Computed values

formula, symmetry, method, theoretical density [g/cm³], average nearest-neighbor distance [Å], a [Å], cell length b [Å], c [Å], average nearest-neighbor distance around As (CN = 8) [Å], lab value
MnAs, Pnma, DFT-PBEsol, 7.954, 2.331, 5.406, 3.365, 5.962, 2.535, "MnAs (P63/mmc): density = 6.17 g/cm³ (powder, 293 K)"